Calculations on an O atom (bonded to 1 Ga and 2 Zn; 2.60 Å from the defect) at interstitial H (charge -1; as H on metal; nearest metals Zn at 1.6 Å, In at 1.8 Å, Ga at 2.5 Å, Zn at 3.0 Å and In at 3.2 Å) in amorphous InGaZnO4 (cooled at 270 K/ps) with r2SCAN meta-GGA (remark: not checked against measurements; a learned potential made the glass; usually not the lowest form at this charge; without the cell's charged background, about 0.2 eV higher per unit of positive charge; with the core hole its sign may differ) yield an initial-state O 1s binding-energy shift (relative to its element's mean in the defect-free film) of -0.34 eV and an initial-state O 1s binding-energy shift (relative to the same atom without the defect) of -0.15 eV.